Formula  Symmetry  Case  Method  Theoretical band gap E_g [eV]
Mn₃PtN  R-3m  +2% biaxial strain in the (10-10) plane  LDA  0.00